Computed values

When the Ba-Cd compound Ba2Cd [I4/mmm] is calculated with hybrid DFT (HSE06) (remark: doubtful: it includes the strain energy of another functional's geometry), the energy of formation is -0.24 eV/atom.
We ran PET-OMat-S (machine-learned potential) on the Co-Ni-Pt compound CoNiPt2 [Pmmm] (3/3 superlattice) and found that its energy of formation is -0.10 eV/atom.
We ran MACE-MPA-0 (machine-learned potential) on Pt3PdCoNiSi3Ge3 [P1] (2/2 superlattice) and found that its energy of formation is -0.39 eV/atom.
When La2Ni2Sn2SiGe [Amm2] (1/1 superlattice) is calculated with revTPSS (remark: doubtful: it includes the strain energy of another functional's geometry), the energy of formation is -0.80 eV/atom.
When AuCu2S2 [I4/mmm] is calculated with DFT (PBEsol), the energy of formation is -0.07 eV/atom.
When Ir2SnGe [Pmma] (1 + 1 superlattice) is calculated with optB88-vdW (remark: doubtful: it includes the strain energy of another functional's geometry), the energy of formation is -0.18 eV/atom.
We ran r²SCAN-L on the Ca-Pt-Al-Cd compound Ca4Pt4AlCd [Pmmn] (2/2 superlattice) (remark: doubtful: it includes the strain energy of another functional's geometry) and found that its energy of formation is -0.94 eV/atom.
When Pd2AgGa [P4/mmm] is calculated with RPA@r²SCAN, the energy of formation is -0.49 eV/atom.
We ran PET-OMat-S (machine-learned potential) on Ta4Al3Si3 [P2/c] (2 + 2 superlattice) and found that its energy of formation is -0.28 eV/atom.
When Mg2SnSiN4 [Cm] (1 + 1 superlattice) is calculated with PBEsol+D3(BJ) (remark: doubtful: it includes the strain energy of another functional's geometry), the energy of formation is -0.80 eV/atom.
We ran DFT (LDA) on the Ag-Au-Al compound AgAuAl2 [Pm] (3/3 superlattice) (remark: doubtful: it includes the strain energy of another functional's geometry) and found that its energy of formation is -0.27 eV/atom.
When AgInSeS [R3m] (1/1 superlattice) is calculated with WC, the energy of formation is -0.39 eV/atom.
When Nb2Te2Se [C2/m] is calculated with GAM (remark: doubtful: it includes the strain energy of another functional's geometry), the energy of formation is -0.16 eV/atom.
When Sc2GaS (scandium gallium sulfide) [P63/mmc] is calculated with SevenNet-l3i5 (machine-learned potential), the energy of formation is -1.21 eV/atom.
When LaOH [F-43m] is calculated with SOGGA11, the energy of formation is -1.88 eV/atom.
We ran DFT (r2SCAN) on the Y-Zn-Al compound Y2ZnAl [P4/mmm] and found that its energy of formation is -0.45 eV/atom.